Y3Si5 on a Si(110) substrate, with segregated Ti by DFT-r2SCAN → γ_int 0.59 J/m^2
Nb on an InAs(100) substrate by DFT-r2SCAN → γ_int -0.10 J/m^2